Computed values

crystal	symmetry	case	functional	remark	result
zinc blende aluminum phosphide	No. 216	W(Al)	r2SCAN with HSE06 band edges	a charge may not be stable	most positive stable charge state 2 e; minimum stable charge q_min -1 e
In4AsP3	P-43m	Sn on P's site, an ordered alloy	HSE	not checked against measurements	most positive stable charge state 1 e; minimum stable charge q_min -1 e
zinc blende aluminum antimonide	-	Sn(Al)	DD-RSH-CAM	a lower state may be missing; a further charge may be stable; this method missed its lab check	most positive stable charge state 1 e; minimum stable charge q_min -1 e
rutile TiO2	P42/mnm	interstitial Cr	DD-RSH-CAM	a lower state may be missing; a further charge may be stable; this method missed its lab check	most positive stable charge state 6 e; minimum stable charge q_min 0.00 e
4H-silicon carbide	No. 186	Bi(Si), on the 2b site with 4 C neighbours at a mean 1.89 Å	DD-RSH-CAM	a lower state may be missing; a further charge may be stable; this method missed its lab check	most positive stable charge state 1 e; minimum stable charge q_min 0.00 e
ordered Hf₀.₅Zr₀.₅O₂	No. 2	W(Hf), an ordered alloy	HSE	-	most positive stable charge state 2 e
wurtzite ZnO	P63mc	In on Zn's site	DD-RSH-CAM	a further charge may be stable; this method missed its lab check	most positive stable charge state 1 e; minimum stable charge q_min 0.00 e
C40 molybdenum disilicide	-	Se(Si)	HSE	a charge may not be stable; this method missed its lab check	most positive stable charge state 2 e
B-tantalum pentoxide	-	Ru(Ta)	HSE	-	most positive stable charge state 3 e; minimum stable charge q_min -3 e
zinc blende gallium antimonide	No. 216	W(Ga)	r2SCAN+rVV10 with HSE06 band edges	a further charge may be stable	most positive stable charge state 1 e; minimum stable charge q_min -1 e
sinoite (disilicon dinitride oxide)	-	Wᵢ	HSE	a lower state may be missing; a further charge may be stable; this method missed its lab check	most positive stable charge state 3 e
argutite (germanium dioxide)	-	Pᵢ	DD-RSH-CAM	a lower state may be missing; a further charge may be stable; this method missed its lab check	most positive stable charge state 5 e